Simulation summary

BEEF-vdW run on Nb2MoWSe8 (space group Pmm2) finished: DOS within ~0.4 eV of EF = 0.548 states/eV per atom, energy of mixing ΔE_mix (reference states: NbMoSe4 and NbWSe4, both in space group Pmma) = -0.094 meV per atom
HSE06 run on Sr2Au3Ga6 (space group P-62m), (10-10) surface, 13.6 Å film finished: calculated band gap = 0.0 eV
HSE06 run on MgPt2Ga (space group P63/mmc), (10-10) slab, t_film = 11.0 Å finished: DOS within ~0.2 eV of EF = 0.315 states/eV per atom
r2SCAN run on Y2GaSi2 (space group Immm), (1 0 0) slab, t_film = 8.0 Å finished: DOS within ~0.2 eV of EF = 0.502 states/eV per atom
EAM (force field) run on TiW3 (space group R-3m) finished: average volume per atom = 16 Å³ per atom
LDA run on Cr2InCl6 (space group P-31m), (11-20) slab, t_film = 9.3 Å finished: ionisation energy = 5.6 eV
r2SCAN run on TiPtGa (space group P63/mmc) finished: E_f = -0.9 eV per atom
PBEsol run on La2PdSn4 (space group Pm) (remark: doubtful: a label or description may not fit the structure that was computed) finished: c = 9.266 angstrom
HSE06 run on full-Heusler VRu2Ga, neutral Ga antisite on the vanadium site (Ga_V), 32-site supercell finished: DOS within ~0.4 eV of EF = 0.245 states/eV per atom
PBEsol run on Ag6Mo2O7F3Cl (space group P3m1), neutral F-site vacancy (V_F), 38-site supercell finished: largest displacement of a host atom = 0.429 angstrom
optPBE-vdW run on Cs2KMoBr4Cl2 (space group I4/mmm) finished: electron band mass = 1.97 m_0
TASK run on Rb2HgO2 (space group I4/mmm), Li replacing Hg (Li_Hg), sublattice concentration 1/9 finished: total magnetic moment per cell = 1 Bohr magnetons, largest single-site spin moment (m_max) = 0.387 Bohr magnetons